Computed values

gaseous SnF4(py), name: tetrafluoro(pyridine)tin by ωB97X-D3(BJ) => zero-point vibrational energy 2.736 eV
Mg at the Cu/α-Al2O3 coincidence phase boundary, (111) plane of Cu against the Al-terminated (0001) plane of α-Al2O3, one solute atom per 0.72 nm², matched at 13:4 surface cells, rotated by 13.9°, Al2O3 strained by -4.2% and -4.2% by DFT-PBEsol (remark: the same calculation in r2SCAN missed its lab check; an idealized interface, with no sites tried inside the Al2O3; the cell's two interfaces act on each other across the thin layer; the fracture surfaces are metastable) => Rice-Wang change in work of separation per solute atom, solute on the Cu fracture surface (negative if embrittling) 1.18 eV
gas-phase dissociative electron attachment e⁻ + HfI(NMe2)2 → HfI(NMe2)⁻ + NMe2 by PBE0-D3(BJ)//ωB97X-D3(BJ) (remark: not checked against measurements) => thermodynamic threshold (T = 0 K) 3.21 eV
low-density a-InGaZnO4 (ρ = 4.75 g/cm³), In atom (bonded to 6 O; to 5 O without the defect; 2.85 Å from the defect) at interstitial H (charge +1; as a hydroxyl; nearest metals In at 2.8 Å, In at 2.8 Å, Ga at 2.8 Å, In at 2.9 Å and Ga at 2.9 Å) by DFT (r2SCAN) (remark: such values missed their lab check, which had only other elements; a learned potential made the glass) => ¹¹⁵In NMR quadrupolar coupling parameter C_Q 258 MHz, EFG tensor asymmetry 0.31